Computed values

## ordered Cd0.5Zn0.5S (10-10) [R32, No. 155]
r2SCAN+rVV10 results
surface energy γ: 0.37 J/m2

## CaFe4Pt2 (211) [P42/mnm, No. 136]
r2SCAN results
surface energy γ: 1.62 J/m2

## LiZn3InS5 (342) [P1, No. 1]
r2SCAN results
surface energy γ: 0.58 J/m2

## Er2Pt9Ga3 (110) [C2/c, No. 15]
r2SCAN results
surface energy γ: 1.59 J/m2

## HfGaAl2 (212) [P4/mmm, No. 123]
r2SCAN results
surface energy γ: 1.20 J/m2

## Sr2Ca3Si2N6 [C2/c], (11-1) surface
r2SCAN results
surface energy γ: 1.06 J/m2

## KInTe2 (100) [I4/mcm, No. 140]
r2SCAN results
surface energy γ: 0.19 J/m2

## LaPd2Ge (201) [Pnma, No. 62]
r2SCAN results
surface energy γ: 1.03 J/m2